crystal, space group, theory, electronic permittivity by r2SCAN
Cs2AlBS4, Fddd, DFT (r2SCAN), 3.51
T2-MgAl2C2, P-3m1, DFT (r2SCAN), 7.27
Pb2(BO3)I, P321, DFT (r2SCAN), 4.41
LiZnI5, P1, DFT (r2SCAN), 4.33